Crystal, Symmetry, Case, Method, Result
CaHI, -, "strontium at the calcium position in a sheet, doped with 12.5% strontium", r2SCAN meta-GGA, ionization potential 6.84 eV
Ca3SiO, Imma, "Cr substituting for Ca (11-fold site), 1 in 18", HSE06 hybrid DFT, substitution energy 2.00 eV
Y2PoTe, P4/mmm, -, optPBE-vdW, density of states within about 0.4 eV of the Fermi energy 0.636 states/eV per atom; ΔE_mix vs. Fm-3m YPo and Fm-3m YTe 9.163 meV atom⁻¹
B2S2O9, C2, "sheet, 2 layers", DFT-LDA, ionization potential 9.29 eV
AlB2-type UB2, -, -, r2SCAN meta-GGA, density of states within about 0.2 eV of the Fermi energy 0.851 states/eV per atom; average v_F 2.707 10⁵ m/s
ScIn3AlN5, "Imm2, no. 44", -, HSE06 hybrid DFT, calculated energy band gap 1.52 eV
BaMnP, "P4/nmm, no. 129", -, MS1, density of states within about 0.2 eV of the Fermi energy 0.456 states/eV per atom; spin polarization near E_F -8.80 %; largest atomic spin magnetic moment 1.825 μ_B
Ti2Sn, "P63/mmc, no. 194", "magnesium at the titanium position (11-fold site), 1/24 substitution", r2SCAN meta-GGA, density of states within about 0.4 eV of the Fermi energy 0.834 states/eV per atom